{"formula": "indium monoantimonide-I", "case": "interstitial P atom, using elemental reference phases for the atomic chemical potentials", "xc": "rev-vdW-DF2 with HSE06 band edges", "remark": "an unsure finite-size correction; a lower state may be missing; not checked against measurements", "E_form (EF at midgap) [eV]": 1.87, "equilibrium charge state for a mid-gap Fermi level [e]": 1}
{"formula": "4H-SiC", "sg": "P63mc", "case": "Ba on C's site, on the 2b site with 4 Si neighbours at a mean 1.88 Å, with the pure elements as reservoirs", "xc": "HSE06", "remark": "not checked against measurements", "E_form (EF at midgap) [eV]": 12.62, "equilibrium charge state for a mid-gap Fermi level [e]": 2, "defect formation energy ΔHD,q (q = +4, EF = EV) [eV]": 7.83, "defect formation energy ΔHD,q (q = +3, EF = EV) [eV]": 8.45, "defect formation energy ΔHD,q (q = +2, EF = EV) [eV]": 9.48, "defect formation energy ΔHD,q (q = +1, EF = EV) [eV]": 11.33}